| compound | space group | case | functional | result |
|---|---|---|---|---|
| Ni2ZrGe2 | P4/nmm | Al substituting for Ge (5-fold site), 1 in 16 | r2SCAN | a-axis lattice constant 3.851 Å; c-axis length 9.851 Å; ⟨d_NN⟩ (dopant site, 5-fold coordination) 2.330 Å; ΔV/V (per-atom volumes) 0.134 % |
| NbS | P-3m1 | - | r2SCAN | a-axis lattice constant 3.297 Å; c-axis length 6.633 Å |